{"compound": "amorphous In-Ga-Zn-O (In:Ga:Zn = 2:1:1)", "system": "O atom (neighbours Ga at 1.83 Å (which has 4 O), Zn at 2.05 Å (4 O), In at 2.10 Å (6 O), Ga at 2.25 Å (5 O)), sample 6, generated by quenching, no defect introduced, smeared by 1 eV, energy axis anchored to the peak position measured for ZnO", "method": "r2SCAN with half a core hole", "remark": "such values missed their lab check; a learned potential made the glass", "onset of the O K-edge absorption (where the cross-section reaches 0.25 Mb) [eV]": 532.31, "centroid of the O K-edge absorption (over 528 to 548 eV) [eV]": 538.91, "peak energy of the O K-edge absorption (1st of 2 peaks) [eV]": 535.0, "peak energy of the O K-edge absorption (2nd of 2 peaks) [eV]": 539.0}